Simulation summary

r²SCAN+rVV10//rev-vdW-DF2 predicts that CH3CCCCH3* on Co/Si-terminated CoSi2(110) (remark: the same calculation in rev-vdW-DF2 missed its lab check) has a formation energy (reference species: CH4(g), H2(g)) of 5.41 eV.
scalar-relativistic Hartree-Fock gives a pair of neutral P and Ga atoms in vacuum (lowest electronic state found, classical scattering, repulsive part of the potential, vs. center-of-mass energy) (remark: not checked against measurements) a momentum transfer cross-section σmt at a collision energy of 100 eV of 3.16 Å², a momentum transfer cross-section σmt at a collision energy of 300 eV of 1.83 Å², a momentum transfer cross-section σmt at a collision energy of 1000 eV of 0.954 Å² and a momentum transfer cross-section σmt at a collision energy of 3000 eV of 0.446 Å².
LC-ωPBE-D3(BJ)/SMD//B3LYP-D4 gives HF-induced Si–C bond rupture in Si(OH)3-CH2SiH3 (a molecular model of SiC or SiCO) in aqueous media (no further explicit waters, etchant at 1 mol/L, a second alternative to the lowest path found, dissociative path) (remark: this method missed its lab check) a maximum Gibbs energy rise from the reactants or any minimum to a later transition state at 25 °C of 160.8 kJ/mol.
HSE06 gives P42/nmc Hf0.5Zr0.5O2 containing 3.12 cation% Y, 3.12 cation% Ga and compensating vacancies on 1.56% of O sites (stress-free, Hf15Zr15YGaO63 SQS supercell, one configuration) (remark: not checked against measurements; the tetragonal cell is distorted, and is tetragonal only on average) a min(apc, bpc, cpc) of 5.076 Å, a middle pseudocubic lattice parameter of 5.087 Å and a long-axis lattice parameter of the pseudocubic cell of 5.193 Å.
r²SCAN gives an O atom (bonded to 2 In and 1 Ga; 2.73 Å from the defect) at interstitial H (charge -1; as H on metal; nearest metals Ga at 1.5 Å, Ga at 2.1 Å, In at 2.8 Å, Ga at 2.8 Å and In at 2.9 Å) in a-InGaO (In:Ga = 1:2) (remark: not checked against measurements; a learned potential made the glass; usually not the lowest form at this charge; without the cell's charged background, about 0.2 eV higher per unit of positive charge; with the core hole its sign may differ) an initial-state ΔBE(O 1s) vs. the O mean in the defect-free film of 0.12 eV and an O 1s BE shift (initial state only, same atom, defective minus pristine) of 0.04 eV.
PBEsol on r²SCAN geometries predicts that C on O's site (2.1 Å into the amorphous HfO2 from the electrode's outer plane; nearest its centre are C at 0.0 Å, Ti at 1.9 Å and Hf at 2.0 Å) in a stack of amorphous HfO2 and amorphous SiO2 between TiN(001) electrodes with 1.7 more O per nm² (remark: atoms' shifts narrowly missed their lab check; one small model of the interface; includes a wider rearrangement of the stack) has a change in N 1s binding energy on introducing the defect (initial-state model, single atom, higher in value of 2 kinds of site 2.9 Å from the defect centre) of -0.08 eV, a defect-induced ΔEB(O 1s) (initial state, averaged over 2 atoms 3.0 Å from the defect center) of -0.08 eV, a change in N 1s binding energy on introducing the defect (initial-state model, single atom, lower in value of 2 kinds of site 3.1 Å from the defect centre) of -0.18 eV, a change in N 1s binding energy on introducing the defect (initial-state model, single atom, higher in value of 2 kinds of site 3.1 Å from the defect centre) of -0.12 eV, a defect-induced initial-state ΔEB(O 1s) for one atom at a distance of 3.2 Å from the defect center of -0.11 eV and a defect-induced initial-state ΔEB(O 1s) for one atom at a distance of 3.3 Å from the defect center of -0.11 eV.
r²SCAN gives an O atom (bonded to 1 In and 2 Ga; to 1 In and 3 Ga without the defect; 2.58 Å from the defect) at an O vacancy holding two H (charge +2; as one H on metal and a hydroxyl; the missing O was bonded to 1 In and 2 Ga; nearest metals Ga at 1.8 Å, Ga at 1.9 Å, In at 2.4 Å, Ga at 3.4 Å and In at 3.8 Å) in a-InGaO (In:Ga = 1:1) (remark: not checked against measurements; a learned potential made the glass; without the cell's charged background, about 0.2 eV higher per unit of positive charge; with the core hole its sign may differ) an initial-state ΔBE(O 1s) vs. the O mean in the defect-free film of 0.58 eV and an O 1s BE shift (initial state only, same atom, defective minus pristine) of 0.30 eV.
r²SCAN+rVV10 gives wurtzite-structure GaN with 16.7% of its cation sites occupied by Lu ((0001) film, +3% biaxial strain, one Ga40Lu8N48 SQS) (remark: not checked against measurements) a static dielectric tensor component ε11 = ε22 at constant strain (3 ∥ c) of 11.00 and a static dielectric constant along c at fixed strain of 12.92.
r²SCAN+rVV10 with HSE06 band edges gives the point defect Au_{Ge} in rhombohedral germanium telluride (Δμ_Au = 0 eV, Δμ_Ge = 0 eV, relative to the elemental phases) (remark: not checked against measurements) a defect formation energy at the valence band maximum (q = -1) of 0.42 eV and a defect formation energy with EF halfway between the VBM and CBM of 0.06 eV.
vdW-DF2 predicts that AlMe2(OiPr) adsorbed on bare Ni(111) (coverage 1.20 per nm², reacted: split into AlC4H10O (on Ni) and CH3 (on Ni), 1 Al-C bond opened) (remark: the same calculation in r2SCAN+rVV10 missed its lab check; counts from the monomer, though the vapour can be largely dimers; other products may be lower) has a reaction energy for chemisorption from the gas, with reaction at the surface (negative = exothermic) of -0.98 eV.
harmonic transition-state theory on optB88-vdW//rev-vdW-DF2 predicts that the decomposition of surface-bound Ni(PF3)3 to surface-bound Ni(PF3)2 and PF3 on silicon-terminated NiSi2(111) (remark: the same calculation in rev-vdW-DF2 missed its lab check on barriers; the saddle has no imaginary mode on a rigid slab) has a log10(kf/s⁻¹) at 200 °C of 11.4, a log10(kf/s⁻¹) at 300 °C of 11.6, a log10(kf/s⁻¹) at 400 °C of 11.8 and a lg(k_rev/s⁻¹) at 300 °C, site-normalised, unit coverages of 10.4.
r²SCAN predicts that an O atom (bonded to 1 Ga and 3 Zn; 2.60 Å from the defect) at an O vacancy holding one H (charge -1; as H on metal; the missing O was bonded to 3 Ga; nearest metals Ga at 1.8 Å, Ga at 1.9 Å, Ga at 2.3 Å, Zn at 3.1 Å and Zn at 3.2 Å) in a-GaZnO (Ga:Zn = 1:1) (remark: not checked against measurements; a learned potential made the glass; metals trap two of the electrons, and in HSE06 such forms are almost never as stable as charge +1; without the cell's charged background, about 0.2 eV higher per unit of positive charge; with the core hole its sign may differ) has an initial-state ΔBE(O 1s) vs. the O mean in the defect-free film of 0.17 eV and an O 1s BE shift (initial state only, same atom, defective minus pristine) of -0.22 eV.
RPBE//r²SCAN+rVV10 predicts that the reaction NH2* + H* → NH3(g) (recombinative desorption) at two neighbouring top atoms (Ga-NH2 and Ga-H) on strained H/GaN(0001) (ε∥ = −1.5%, H-covered away from the active site) (H on 3 of every 4 surface atoms, 1.02 nm² slab cell) (remark: not checked against measurements; the surface rearranged as it relaxed) has a reaction energy including product desorption of 2.11 eV, a reaction energy to the adsorbed products, before desorption of 0.99 eV and an energy of desorption of the gaseous product of 1.11 eV.
ωB97M-V//ωB97X-D3(BJ) predicts that the gas-phase reaction LaO(OH)⁻ → La(OH)⁻ + O (remark: not checked against measurements) has a ΔE_diss(0 K) of 7.32 eV.
r²SCAN-D4//ωB97X-D3(BJ) predicts that the gas-phase dissociative electron attachment e⁻ + GeHMeCl → GeMeCl + H⁻ (remark: not checked against measurements) has a thermodynamic threshold (T = 0 K) of 1.28 eV.
PBE0-D3(BJ)//ωB97X-D3(BJ) predicts that the gas-phase dissociative electron attachment e⁻ + AlMe(AsH3) → Al(AsH3) + CH3⁻ (remark: not checked against measurements) has a thermodynamic threshold (T = 0 K) of 2.81 eV.